DFT results

Hf2Hg (I4/mmm) by r²SCAN, with independent particles => optical constant k of the film at 365 nm 2.99, Re(ñ) of the film at 365 nm 2.62
YCuAl (P-62m) by r²SCAN, with independent particles => optical constant k of the film at 365 nm 2.60, Re(ñ) of the film at 365 nm 2.13
RhTh3Te2 (P4/mmm) by r²SCAN+rVV10, with independent particles => optical constant k of the film at 365 nm 2.43, Re(ñ) of the film at 365 nm 2.97
Tm4NiIn (F-43m) by r²SCAN, with independent particles => optical constant k of the film at 365 nm 2.59, Re(ñ) of the film at 365 nm 1.76
Rb2Mg5Ga3 (I4/mmm) by r²SCAN, with independent particles => optical constant k of the film at 365 nm 3.40, Re(ñ) of the film at 365 nm 1.37
Ho4GaS3 (Pm-3m) by r²SCAN, with independent particles => optical constant k of the film at 365 nm 1.46, Re(ñ) of the film at 365 nm 1.86
TbCuAsH (P4/nmm) by r²SCAN, with independent particles => optical constant k of the film at 365 nm 2.02, Re(ñ) of the film at 365 nm 2.93
La2BiTe5 (Amm2) by r²SCAN+rVV10, with independent particles => optical constant k of the film at 365 nm 1.95, Re(ñ) of the film at 365 nm 2.60
CaAg3Ga2 (P6/mmm) by r²SCAN, with independent particles => optical constant k of the film at 365 nm 2.02, Re(ñ) of the film at 365 nm 1.08
MnIrSi (Pnma) by r²SCAN, with independent particles => optical constant k of the film at 365 nm 2.44, Re(ñ) of the film at 365 nm 3.00
BaTlPb2 (P4/mmm) by r²SCAN, with independent particles => optical constant k of the film at 365 nm 2.52, Re(ñ) of the film at 365 nm 0.76
Ta3AlC2 MAX phase by r²SCAN, with independent particles => optical constant k of the film at 365 nm 2.89, Re(ñ) of the film at 365 nm 2.88
V4O5(PO4)2 (P1) by r²SCAN+U with the gap of HSE06, with independent particles => optical constant k of the film at 365 nm 0.39, Re(ñ) of the film at 365 nm 2.41
LiPrGe (P4/nmm) by r²SCAN, with independent particles => optical constant k of the film at 365 nm 2.37, Re(ñ) of the film at 365 nm 2.87
KMnCl3 (Pnma) by r²SCAN with the gap of HSE06, with independent particles => optical constant k of the film at 365 nm 0.00, Re(ñ) of the film at 365 nm 1.76
Sc5HfC4 (C2/m) by r²SCAN, with independent particles => optical constant k of the film at 365 nm 1.69, Re(ñ) of the film at 365 nm 2.36
Cu2GaSn (Fm-3m) by r²SCAN, with independent particles => optical constant k of the film at 365 nm 3.18, Re(ñ) of the film at 365 nm 0.87
BaMn2O3 (Immm) by r²SCAN with the gap of HSE06, with independent particles => optical constant k of the film at 365 nm 0.04, Re(ñ) of the film at 365 nm 2.34
ordered Mg0.5Zn0.5Al (Cmcm) by r²SCAN, with independent particles => optical constant k of the film at 365 nm 4.29, Re(ñ) of the film at 365 nm 1.03
CuIn3As2Se2 (P-4m2) by r²SCAN+rVV10, with independent particles => optical constant k of the film at 365 nm 1.26, Re(ñ) of the film at 365 nm 3.19
SrSb3 (C2/m) by r²SCAN, with independent particles => optical constant k of the film at 365 nm 2.84, Re(ñ) of the film at 365 nm 2.51
Sc9In3O2 (P-3m1) by r²SCAN, with independent particles => optical constant k of the film at 365 nm 1.93, Re(ñ) of the film at 365 nm 1.99
double perovskite Ba2MnWO6 (Fm-3m) by r²SCAN+U with the gap of HSE06, with independent particles => optical constant k of the film at 365 nm 0.03, Re(ñ) of the film at 365 nm 2.37
Sn2O3 (P21/c) by r²SCAN with the gap of HSE06, with independent particles => optical constant k of the film at 365 nm 0.19, Re(ñ) of the film at 365 nm 2.84
Ca11Cd4In9 (Cmmm) by r²SCAN, with independent particles => optical constant k of the film at 365 nm 2.61, Re(ñ) of the film at 365 nm 1.37
Er11Ir4Tl9 (Cmmm) by r²SCAN, with independent particles => optical constant k of the film at 365 nm 2.64, Re(ñ) of the film at 365 nm 2.24
delafossite CuFeO2 by r²SCAN+U with the gap of HSE06, with independent particles => optical constant k of the film at 365 nm 0.78, Re(ñ) of the film at 365 nm 2.79
Ba2ScSbO6 (Fm-3m) by r²SCAN with the gap of HSE06, with independent particles => optical constant k of the film at 365 nm 0.00, Re(ñ) of the film at 365 nm 2.06
BaV4O9 (P4/n) by r²SCAN+U with the gap of HSE06, with independent particles => optical constant k of the film at 365 nm 0.00, Re(ñ) of the film at 365 nm 2.02
ScTi2N (Cmmm) by r²SCAN, with independent particles => optical constant k of the film at 365 nm 1.99, Re(ñ) of the film at 365 nm 2.11
Ba7Bi3O2 (I4/mmm) by r²SCAN, with independent particles => optical constant k of the film at 365 nm 1.75, Re(ñ) of the film at 365 nm 2.67
Ni3TeO6 (R3) by r²SCAN with the gap of HSE06, with independent particles => optical constant k of the film at 365 nm 0.00, Re(ñ) of the film at 365 nm 2.44